Simulation summary

At the hybrid DFT (HSE06) level, rhombohedral PbReF<sub>6</sub> (R-3m) shows a magnetic moment per atom of 0.38 μ_B/atom.

At the hybrid DFT (HSE06) level, rhombohedral CsCrTe<sub>2</sub> (R3m) (2 GPa) shows a magnetic moment per atom of 0.75 μ_B/atom.

According to rVV10, MnCo2Ir2ZnGa2 (P4mm) has a magnetic moment per atom of 0.50 μ_B/atom.

According to DFT (LDA), trigonal CrMo<sub>2</sub>O<sub>8</sub> (P-3m1) has a magnetic moment per atom of 0.18 μ_B/atom.

At the DFT (LDA) level, orthorhombic CuCo<sub>2</sub>Sn<sub>2</sub> (Pmma) ((100) biaxial strain, ε = +1.6%) shows a magnetic moment per atom of 0.06 μ_B/atom.

At the r²SCAN+rVV10 level, tetragonal CoCu<sub>4</sub>Ag<sub>4</sub> (I4/mmm) (remark: not the ground state) shows a magnetic moment per atom of 0.22 μ_B/atom.

According to DFT (r2SCAN), Rh3Co4Ti (Pmm2) (remark: doubtful) has a magnetic moment per atom of 0.94 μ_B/atom.

At the DFT-PBEsol level, tetragonal CoPt<sub>2</sub>Pd (P4/mmm) (udud magnetic order) shows a magnetic moment per atom of 0.00 μ_B/atom.